tetragonal Ca₄GeTe₅ in I4/mmm, No. 139; PET-OMAD-S (machine-learned potential); shear modulus (Hill average) 25.61 GPa; Young's modulus (Hill average) 63.20 GPa; elastic constant C11 73.35 GPa; elastic constant C12 36.72 GPa; elastic constant C13 9.68 GPa; elastic constant C33 97.26 GPa
TaCrIr10 in C2/m; SevenNet-0 (machine-learned potential); shear modulus (Hill average) 62.60 GPa; Young's modulus (Hill average) 176.0 GPa; Poisson's ratio (Hill average) 0.406; longitudinal speed of sound in a polycrystal 4.402 km/s; transverse speed of sound in a polycrystal 1.754 km/s; elastic Debye temperature 241.8 K
orthorhombic GaAl₂N₃ in C222, No. 21; PET-OMAD-S (machine-learned potential); shear modulus (Hill average) 109.1 GPa; Young's modulus (Hill average) 274.9 GPa; Poisson's ratio (Hill average) 0.259; Vickers hardness (empirical estimate) 16.48 GPa; longitudinal speed of sound in a polycrystal 8.886 km/s; transverse speed of sound in a polycrystal 5.066 km/s
monoclinic CaOF in C2/m, No. 12; PET-MAD-S 1.6 (machine-learned potential); shear modulus (Hill average) 42.41 GPa; Young's modulus (Hill average) 110.1 GPa; Poisson's ratio (Hill average) 0.297; longitudinal speed of sound in a polycrystal 6.817 km/s; transverse speed of sound in a polycrystal 3.661 km/s; elastic Debye temperature 515.9 K
orthorhombic CsRb₃AuBr₃ in Amm2, No. 38; GGA-PBEsol; shear modulus (Hill average) 6.13 GPa; Young's modulus (Hill average) 15.84 GPa; highest zone-centre vibration of the computed cell 89.25 cm⁻¹; energy of mixing from Cs4AuBr3 and Rb4AuBr3 in the Cmmm structure 2.315 meV/atom; Poisson's ratio (Hill average) 0.292; longitudinal speed of sound in a polycrystal 2.254 km/s
tetragonal RuNi₃Al₄ in P4/mmm, No. 123; MACE-MPA-0 (machine-learned potential); shear modulus (Hill average) 85.94 GPa; Young's modulus (Hill average) 221.4 GPa; elastic constant C11 253.4 GPa; elastic constant C12 139.6 GPa; elastic constant C13 129.1 GPa; elastic constant C33 264.9 GPa
orthorhombic YRhIn₂ in Cmcm, No. 63; HISS; shear modulus (Hill average) 26.70 GPa; Young's modulus (Hill average) 73.50 GPa; Poisson's ratio (Hill average) 0.376; longitudinal speed of sound in a polycrystal 4.063 km/s; transverse speed of sound in a polycrystal 1.809 km/s; elastic Debye temperature 218.8 K
trigonal MgTiCu₂Ga₂ in P3̄m1, No. 164; PET-OMAD-S (machine-learned potential); shear modulus (Hill average) 49.81 GPa; Young's modulus (Hill average) 125.5 GPa; elastic constant C11 210.0 GPa; elastic constant C12 78.80 GPa; elastic constant C13 34.01 GPa; elastic constant C33 118.8 GPa
tetragonal Hf₂Ti₂C₃ in I4/mmm, No. 139; SevenNet-0 (machine-learned potential); shear modulus (Hill average) 106.5 GPa; Young's modulus (Hill average) 271.4 GPa; elastic constant C11 456.7 GPa; elastic constant C12 74.87 GPa; elastic constant C13 98.43 GPa; elastic constant C33 349.2 GPa
TiOsTe in F-43m; GGA-PBEsol; shear modulus (Hill average) 63.91 GPa; Young's modulus (Hill average) 171.0 GPa; elastic constant C11 258.3 GPa; elastic constant C12 133.8 GPa; elastic constant C44 65.03 GPa
Nb3CoAl3Ga2 in P-62m; MACE-MPA-0 (machine-learned potential); shear modulus (Hill average) 71.94 GPa; Young's modulus (Hill average) 188.8 GPa; elastic constant C11 232.2 GPa; elastic constant C12 130.7 GPa; elastic constant C13 135.4 GPa; elastic constant C33 237.4 GPa
tetragonal AgCu₂Ga in P4/mmm, No. 123; MACE-MPA-0 (machine-learned potential); shear modulus (Hill average) 24.31 GPa; Young's modulus (Hill average) 67.96 GPa; elastic constant C11 150.6 GPa; elastic constant C12 70.96 GPa; elastic constant C13 110.4 GPa; elastic constant C33 117.5 GPa
orthorhombic Ba₂FeO₃ in Immm, No. 71; HISS (remark: doubtful: it relaxed to a cell whose proportions differ from the given one's by over 8%); shear modulus (Hill average) 42.04 GPa; Young's modulus (Hill average) 109.9 GPa; largest spin moment on one atom 3.560 μB; Poisson's ratio (Hill average) 0.307; longitudinal speed of sound in a polycrystal 4.997 km/s; transverse speed of sound in a polycrystal 2.639 km/s
hexagonal CoBi in P6₃/mmc, No. 194; PET-OMAD-S (machine-learned potential); shear modulus (Hill average) 56.17 GPa; Young's modulus (Hill average) 144.8 GPa; elastic constant C11 171.9 GPa; elastic constant C12 86.88 GPa; elastic constant C13 84.12 GPa; elastic constant C33 177.5 GPa
TaTiPd2 in P4mm; PET-MAD-S 1.6 (machine-learned potential); shear modulus (Hill average) 56.53 GPa; Young's modulus (Hill average) 151.7 GPa; elastic constant C11 192.0 GPa; elastic constant C12 150.3 GPa; elastic constant C13 138.2 GPa; elastic constant C33 198.1 GPa
monoclinic Cu₂HgSiSTe₂Se in Cm, No. 8; PET-OMat-S (machine-learned potential); shear modulus (Hill average) 19.94 GPa; Young's modulus (Hill average) 52.50 GPa; highest zone-centre vibration of the computed cell 439.9 cm⁻¹; energy of mixing from Cu2HgSiSSe3 and Cu2HgSiSTe3 in the Cm structure 12.10 meV/atom; Poisson's ratio (Hill average) 0.317; longitudinal speed of sound in a polycrystal 3.526 km/s
trigonal CaScCu₂Ge₂ in P3̄m1, No. 164; MACE-MPA-0 (machine-learned potential); shear modulus (Hill average) 44.85 GPa; Young's modulus (Hill average) 110.1 GPa; elastic constant C11 169.8 GPa; elastic constant C12 45.22 GPa; elastic constant C13 33.51 GPa; elastic constant C33 82.57 GPa
tetragonal NiPt₂Pd in P4/mmm, No. 123; EAM (force field); shear modulus (Hill average) 57.87 GPa; Young's modulus (Hill average) 160.5 GPa; elastic constant C11 337.4 GPa; elastic constant C12 180.4 GPa; elastic constant C13 212.5 GPa; elastic constant C33 252.8 GPa
trigonal MoGe₂C₃ in P3m1, No. 156; PET-OMat-S (machine-learned potential); shear modulus (Hill average) 91.83 GPa; Young's modulus (Hill average) 234.7 GPa; elastic constant C11 313.7 GPa; elastic constant C12 100.3 GPa; elastic constant C13 95.31 GPa; elastic constant C33 378.3 GPa
orthorhombic Sr₄OSe₃ in Pmmm, No. 47; MACE-MPA-0 (machine-learned potential); shear modulus (Hill average) 20.75 GPa; Young's modulus (Hill average) 54.34 GPa; Poisson's ratio (Hill average) 0.309; longitudinal speed of sound in a polycrystal 4.101 km/s; transverse speed of sound in a polycrystal 2.155 km/s; elastic Debye temperature 236.2 K
SrCu2GeS2Se2 in C2; PET-OMat-S (machine-learned potential); shear modulus (Hill average) 15.55 GPa; Young's modulus (Hill average) 40.85 GPa; Poisson's ratio (Hill average) 0.314; longitudinal speed of sound in a polycrystal 3.531 km/s; transverse speed of sound in a polycrystal 1.840 km/s; elastic Debye temperature 215.5 K
cubic NaLaAuAs in F4̄3m, No. 216; PET-OMat-S (machine-learned potential); shear modulus (Hill average) 22.39 GPa; Young's modulus (Hill average) 58.86 GPa; elastic constant C11 98.25 GPa; elastic constant C12 30.20 GPa; elastic constant C44 16.82 GPa; Poisson's ratio (Hill average) 0.315
hexagonal BeO in P6₃/m, No. 176; r²SCAN; shear modulus (Hill average) 105.1 GPa; Young's modulus (Hill average) 263.4 GPa; energy relative to the P42/mnm structure 55.11 meV/atom; Poisson's ratio (Hill average) 0.253; longitudinal speed of sound in a polycrystal 11.15 km/s [lab value: BeO (P63mc): shear modulus = 161.8 GPa (polycrystal, 298 K), Poisson's ratio = 0.26 (ceramic), longitudinal speed of sound = 11636 m/s, or 11.636 km/s (ceramic, 99.5% pure, density 2.86 g/cm3, goniometric acoustic velocity); BeO (wurtzite, P63mc): Young's modulus = 310 GPa (ceramic, 298 K)]
rhombohedral Ga₃Al₅As₄Sb₄ in R3m, No. 160; PET-OMAD-S (machine-learned potential); shear modulus (Hill average) 30.12 GPa; Young's modulus (Hill average) 76.52 GPa; elastic constant C11 98.68 GPa; elastic constant C12 33.75 GPa; elastic constant C13 31.09 GPa; elastic constant C33 110.8 GPa
trigonal SnGeTiO₆ in P312, No. 149; SOGGA11; shear modulus (Hill average) 97.07 GPa; Young's modulus (Hill average) 247.1 GPa; elastic constant C11 340.1 GPa; elastic constant C12 132.2 GPa; elastic constant C13 111.5 GPa
Ag2CaSiTe4 in I-42m; MACE-MPA-0 (machine-learned potential); shear modulus (Hill average) 9.98 GPa; Young's modulus (Hill average) 27.16 GPa; elastic constant C11 64.68 GPa; elastic constant C12 38.72 GPa; elastic constant C13 30.60 GPa; elastic constant C33 26.55 GPa
tetragonal TiGaAl₂ in I4/mmm, No. 139; PET-OMat-S (machine-learned potential); shear modulus (Hill average) 70.98 GPa; Young's modulus (Hill average) 171.5 GPa; elastic constant C11 174.1 GPa; elastic constant C12 92.98 GPa; elastic constant C13 37.19 GPa; elastic constant C33 200.8 GPa
rhombohedral RbLi₂AsBr₆ in R3̄, No. 148; PET-OMAD-S (machine-learned potential); shear modulus (Hill average) 7.00 GPa; Young's modulus (Hill average) 17.84 GPa; elastic constant C11 30.30 GPa; elastic constant C12 9.40 GPa; elastic constant C13 5.87 GPa; elastic constant C33 19.38 GPa
orthorhombic Ga₄P₂AsSb in Pmm2, No. 25; PET-MAD-S 1.6 (machine-learned potential); shear modulus (Hill average) 41.13 GPa; Young's modulus (Hill average) 102.0 GPa; Poisson's ratio (Hill average) 0.240; Vickers hardness (empirical estimate) 6.211 GPa; longitudinal speed of sound in a polycrystal 4.961 km/s; transverse speed of sound in a polycrystal 2.903 km/s
rhombohedral Sr₂CuO₂I in R3̄m, No. 166; LDA; shear modulus (Hill average) 20.60 GPa; Young's modulus (Hill average) 55.15 GPa; elastic constant C11 91.99 GPa; elastic constant C12 46.26 GPa; elastic constant C13 36.45 GPa
orthorhombic GeSSe in I2₁2₁2₁, No. 24; GGA-PBEsol; shear modulus (Hill average) 12.64 GPa; Young's modulus (Hill average) 31.28 GPa; Poisson's ratio (Hill average) 0.237; longitudinal speed of sound in a polycrystal 3.013 km/s; transverse speed of sound in a polycrystal 1.768 km/s
Th4N4I3Br in I4mm; PET-MAD-S 1.6 (machine-learned potential); shear modulus (Hill average) 22.89 GPa; Young's modulus (Hill average) 53.34 GPa; elastic constant C11 139.4 GPa; elastic constant C12 9.83 GPa; elastic constant C13 5.62 GPa; elastic constant C33 17.18 GPa